CrAsS2 (space group C2/m) (on the lattice of CrSbS2) was studied in PBEsol+DMFT, where its maximum dynamically screened moment of a d shell in the paramagnetic state equals 3.098 μB and its largest equal-time local magnetic moment of any d shell equals 3.323 μB. InFeGaF6 (space group C2) (spins parallel) was studied in WC, where its maximum site-projected spin moment equals 3.635 μB. Within BEEF-vdW, Ir2Co (space group C2/m) is found to have an atomic volume of 13.6 A^3/atom. MgTiO3 (space group P4mm) was studied in DFT-LDA (remark: doubtful), where its electron effective mass equals 0.83 m0. Ca3ZnO (space group Pm-3m) was studied in GGA-PBEsol, where its lowest optical-branch frequency at the BZ center (negative for an imaginary mode) equals 102.5 cm^-1. Within r2SCAN+rVV10, TaMoCo5Cu (space group P4/mmm) is found to have a magnetic moment of 0.12 μB per atom. CdAl2B6 (space group P6/mmm) was studied in SG4, where its atomic volume equals 9.3 A^3/atom. Ta3TiW2C3 (space group P3m1) was studied in GGA-PBEsol, where its heat of formation equals -0.51 eV atom⁻¹. C4Si (space group R3m) (+1.2% uniaxial strain along [0001]) was studied in r2SCAN meta-GGA, where its electron effective mass equals 0.43 m0. Within r2SCAN meta-GGA, LuZnPO (space group R-3m) (+2.4% uniaxial strain along [0001]) is found to have an E_strain of 4.805 meV atom⁻¹ and an axial stress under uniaxial loading (tensile positive) of 4.116 GPa. TaRuCo2 (space group I4/mmm) (-1.6% biaxial strain in the (001) plane) was studied in mBEEF, where its density of states N(E) averaged over approximately E_F ± 0.2 eV equals 0.684 states/eV per atom and its average band velocity magnitude at E_F equals 3.523 10⁵ m/s. Y4SnGeSe2 (space group P2/m) was studied in WC, where its density of states N(E) averaged over approximately E_F ± 0.2 eV equals 0.260 states/eV per atom. LiO (space group P63/mmc) (started as wurtzite) was studied in RPA@r2SCAN, where its heat of formation equals -1.05 eV atom⁻¹. When Li2O2 (hexagonal, P63/mmc) is measured, the formation enthalpy is -633.9 kJ/mol (298 K). Within SevenNet-0 (machine-learned potential), Hf2TiWNi2Si6 (space group Cm) is found to have an atomic volume of 15.2 A^3/atom. KLiCrO4 (space group I-4) was studied in r2SCAN+rVV10, where its electron effective mass equals 4.27 m0. Within MACE-MPA-0 (machine-learned potential), FePt3Pd12 (space group P4/mmm) is found to have a lowest optical-branch frequency at the BZ center (negative for an imaginary mode) of 52.21 cm^-1.